DFT results

formula & system & theory & remark & result \\
\hline
polar o-HfO$_{2}$ co-doped on the cation sublattice with Ba (6.25%) and Ta (12.5%) & fully relaxed (zero stress), one Hf$_{26}$Ta$_{4}$Ba$_{2}$O$_{64}$ SQS realization, single ferroelectric domain, Voigt axes 1 ∥ long lattice vector and 3 ∥ P counted from fluorite & PBEsol & not checked against measurements & piezoelectric constant e33 -1.43 C/m²; piezoelectric constant e31 -2.13 C/m²; piezoelectric constant e32 -1.95 C/m²; piezoelectric constant e15 -0.33 C/m²; piezoelectric constant e24 0.55 C/m² \\
amorphous InGaZnO4 with 6.9 OH per nm² & band of the O-H stretch of hydrogen-bonded OH bonded to In and Zr (one mode per cell) at the reacting site before the step O-ZrCl3* + H2O → O-ZrCl2(OH)* + HCl (earlier: ZrCl4 binds at O-H and loses Cl as HCl), 1.2 nm² cell & PBEsol & not checked against measurements; one small patch, and a learned potential made the glass; other bonds also changed, which the equation doesn't show; rough, from few k-points & infrared intensity (per cell, summed over both in-plane directions) 1700 km/mol \\
the aqueous cleavage of the Si-N bond of Si(NH2)2F-N(SiH3)2 (a cluster model of silicon nitride) by H3PO4 with H3O⁺ & 3 further explicit waters, etchant at 1 mol/L, its parts already together, associative path & ωB97M-V/C-PCM//B3LYP-D4 & this method missed its lab check & Gibbs energy of the reactant complex relative to the separated reactants (25 °C) -5.9 kJ/mol; Gibbs energy of the first intermediate relative to the separated reactants (adduct, 25 °C) -21.7 kJ/mol; Gibbs energy of the second transition state relative to the separated reactants (H transfer, 25 °C) -18.2 kJ/mol; Gibbs energy of the second intermediate relative to the separated reactants (adduct, 25 °C) -57.0 kJ/mol; Gibbs energy of the third intermediate relative to the separated reactants (adduct, 25 °C) -86.7 kJ/mol; Gibbs energy of the fourth intermediate relative to the separated reactants (adduct, 25 °C) -85.1 kJ/mol \\
gas-phase oxidative addition Rh(EtCp)(CO) + PH3 → RhH(EtCp)(PH2)(CO) & - & ωB97X-D3(BJ) & - & P-H distance (broken bond, in the product) 2.54 Å; P-H Mayer bond order (broken bond, in the product) 0.06; Rh-P distance (new bond in the product) 2.33 Å; Rh-P Mayer bond order (new bond in the product) 0.94; Rh-H distance (new bond in the product) 1.55 Å; Rh-H Mayer bond order (new bond in the product) 0.83 \\